DFT results

WC predicts that AlMo₄W (space group P1̄) has a theoretical energy band gap of 0.00 eV.
r²SCAN predicts that the (100) surface of Sc3AsTe (space group P21/m) (12.8 Å film) has a vacuum work function of 2.67 eV.
optB86b-vdW gives a W_{Ti} center in C11b PdTi₂ (1-in-18 replacement) (remark: doubtful: it includes the strain energy of another functional's geometry) a substitutional energy of 1.22 eV.
GGA-PBEsol predicts that a slab model of the (112̄0) surface of BaPPd (thickness ≈ 8 Å, indices referred to the ordered cell, Ca substituted for the outermost Ba) has a theoretical energy band gap of 0.00 eV.
HSE gives a slab model of the (100) surface of HfRhSi (thickness ≈ 13 Å, Nb substituted for the outermost Hf) a DOS within ~0.2 eV of EF of 0.340 states/eV per atom, a spin polarisation near the Fermi level of 16.55 % and a largest on-site spin moment of 0.508 μ_B.
HSE gives La substituting for Y in Mg3Y3CuSi2 (space group P-62m) (1 in 9) a substitutional energy of 0.25 eV.
r2SCAN+rVV10 gives the (110) surface plane of Al₅Co₂IrNi₂ (space group P4mm) (6.1 Å slab) a DOS within ~0.2 eV of EF of 0.439 states/eV per atom, a spin polarisation near the Fermi level of -1.68 % and a largest on-site spin moment of 1.048 μ_B.
optPBE-vdW predicts that the (010) surface plane of BiFrPb (space group Imm2) (10.8 Å slab) has an EA of 3.20 eV.
MACE-MPA-0 (machine-learned potential) predicts that a S_{O} center in Bi₂ClGdO₄ (space group P4/mmm) (1-in-16 replacement) has a substitutional energy of 3.60 eV.
r²SCAN predicts that the (110) surface of NbNi2Al (space group P4/mmm) (5.9 Å film) has a surface energy γ of 2.14 J m⁻².
HSE12s predicts that the (010) surface of Hf4NbC2N3 (space group Cm) (9.0 Å film) has a DOS within ~0.2 eV of EF of 0.258 states/eV per atom.
HSE gives a Mg_{In} center in ordered In₀.₂₅Ga₀.₇₅P (space group Amm2) (1-in-4 replacement) a theoretical widest band gap in the vicinity of the Fermi level of 1.790 eV and a theoretical HOMO-LUMO energy gap ΔEHL of 0.000 eV.
HSE gives Ga substituting for Mo in Mo3Ir (space group Pm-3n) (1 in 24) (remark: doubtful: the cells may differ in a second way, such as a distortion that only some of them made, so their differences needn't come from the stated change) a substitutional energy of -0.64 eV.
PET-OMAD-S (machine-learned potential) gives La2Pt2Mg (space group P4/mbm) a bulk elastic modulus of 73 GPa.
BLYP predicts that the (010) surface plane of Ba₂FN₂ (space group C2/c) (4.1 Å slab) (remark: doubtful: it includes the strain energy of another functional's geometry) has a surface energy γ of 0.55 J m⁻².
PET-MAD-S 1.6 (machine-learned potential) predicts that BaSr3Ca4Sn4 (space group Pm) has a shear modulus (VRH average) of 18.39 GPa, a Hill-averaged Young's modulus of 45.88 GPa, a maximum phonon frequency at Γ (simulation cell) of 184.7 cm-1, a ΔH_mix relative to BaCaSn (Pnma) and SrCaSn (Pnma) of 2.820 meV/atom, a Voigt-Reuss-Hill Poisson ratio ν_VRH of 0.247 and a polycrystalline longitudinal sound velocity of 3.701 km/s.